Computed values

spinel Fe₂CoO₄, transition: Curie by r2SCAN -> energy of the spin-disordered state relative to the magnetically ordered state 41 meV per spin, retention of local moment size upon spin disordering 101 %, change in pressure from ordered to disordered local moments 0.3 GPa
triclinic Fe₄O₃H₃Cl₅ (space group P1), transition: Néel by r2SCAN -> energy of the spin-disordered state relative to the magnetically ordered state 7 meV per spin, retention of local moment size upon spin disordering 100 %, change in pressure from ordered to disordered local moments 0.1 GPa
orthorhombic Co₂MnB (space group Pnma), transition: Curie by PBE -> energy of the spin-disordered state relative to the magnetically ordered state 69 meV per spin, retention of local moment size upon spin disordering 77 %, change in pressure from ordered to disordered local moments -2.6 GPa
MgMnGe (space group P4/nmm), transition: Néel by PBE -> energy of the spin-disordered state relative to the magnetically ordered state 65 meV per spin, retention of local moment size upon spin disordering 95 %, change in pressure from ordered to disordered local moments -0.9 GPa
quadruple perovskite ThMn₄Cu₃O₁₂, transition: Curie by r2SCAN -> energy of the spin-disordered state relative to the magnetically ordered state 304 meV per spin, retention of local moment size upon spin disordering 93 %, change in pressure from ordered to disordered local moments -1.5 GPa
cubic Ni₇O₈ (space group Fm-3m), transition: Néel by r2SCAN -> energy of the spin-disordered state relative to the magnetically ordered state 87 meV per spin, retention of local moment size upon spin disordering 103 %, change in pressure from ordered to disordered local moments 1.4 GPa
rhombohedral Co₁₇Th₂ (space group R-3m), transition: Curie by r2SCAN -> energy of the spin-disordered state relative to the magnetically ordered state 249 meV per spin, retention of local moment size upon spin disordering 86 %, change in pressure from ordered to disordered local moments 1.2 GPa
tetragonal FeGeP₂ (space group I-42d), transition: Néel by PBE -> energy of the spin-disordered state relative to the magnetically ordered state 153 meV per spin, retention of local moment size upon spin disordering 90 %, change in pressure from ordered to disordered local moments -0.4 GPa
orthorhombic FeRbO₂ (space group Pna2₁), transition: Néel by r2SCAN -> energy of the spin-disordered state relative to the magnetically ordered state 227 meV per spin, retention of local moment size upon spin disordering 102 %, change in pressure from ordered to disordered local moments 1.5 GPa
rhombohedral MnAg₂O₂ (space group R-3m), transition: Néel by PBE -> energy of the spin-disordered state relative to the magnetically ordered state 72 meV per spin, retention of local moment size upon spin disordering 100 %, change in pressure from ordered to disordered local moments 0.2 GPa
brucite-type FeO₂H₂, transition: Néel by r2SCAN -> energy of the spin-disordered state relative to the magnetically ordered state 12 meV per spin, retention of local moment size upon spin disordering 100 %, change in pressure from ordered to disordered local moments 0.2 GPa